Calculated properties

Within HSE06 ΔSCF on r2SCAN+rVV10 geometries, a surface Zn atom (bonded to 3 O, and to Cl of the adsorbate; 1.4 Å below the adsorbate-free surface's top heavy atom; one of 2 alike) beside reacted HCl (split into Cl (on Zn) and H (on O)) on hydroxylated wurtzite ZnO(0001), with 5.6 bridging OH per nm² (coverage 0.92 per nm²) (remark: its lab check passed, but had no case like this; the slab has an unscreened polarization field; the slab's own field lowers the top's lines by roughly 0.2 eV against the substrate's; its calibration, in a metal, may not carry over; other products may be lower) is found to have a Zn 2p3/2 binding energy (referenced to the vacuum level of the adsorbate-free surface, calibrated to one measured line) of 1024.64 eV.